First-principles data

orthorhombic TiNiSi in Pnma was studied in DFT-PBEsol, where its formation energy per atom equals -0.9 eV atom⁻¹.
Mg$_{2}$LiSi in Fm-3m, No. 225 was studied in hybrid DFT (HSE06), where its formation energy per atom equals 0.0 eV atom⁻¹.
Within r2SCAN+U+rVV10, manganese trihydroxide in Cc, No. 9 is found to have a formation energy per atom of -1.4 eV atom⁻¹. In experiments on Mn(OH)3 (phase not stated), the formation enthalpy is -212 kcal/mol (298 K, precipitated).
BaSr2MgSi2O8 in P-3m1 was studied in hybrid DFT (HSE06), where its formation energy per atom equals -3.1 eV atom⁻¹.